First-principles data

| compound | space group | system | theory | calculated bandgap [eV] |
|---|---|---|---|---|
| KCO2H | Cmcm | - | evGW0@r2SCAN | 8.8 |
| hexagonal SrPtZn | P63/mmc | cell parameters taken from BaPtZn | PBEsol+SOC | 0.0 |